First-principles data

r²SCAN predicts that Cr substituting for C ($\mathrm{Cr_{C}}$) in β-SiC (charge +2, 2 unpaired electrons, Cr relaxed off the site, like an interstitial beside a vacancy) has an off-center displacement of Cr of 1.50 Å. r²SCAN gives Cr on Ge's site in diamond-cubic Ge [Fd-3m] (neutral, 2 unpaired electrons) an off-center displacement of Cr of 0.00 Å.